Simulation summary

With TASK, we obtain for a carbon dangling bond back-bonded to three silicon atoms near the interface of SiO2 on the polar basal faces of 4H-SiC (model #2) (0.9 Å into the 4H-SiC from interface 2, the C face, (000-1), of 4H-SiC against SiO2) (remark: one site in one model; the same calculation in HSE06 failed its lab check) a 0/-1 CTL referenced to the 4H-SiC VBM of 1.31 eV.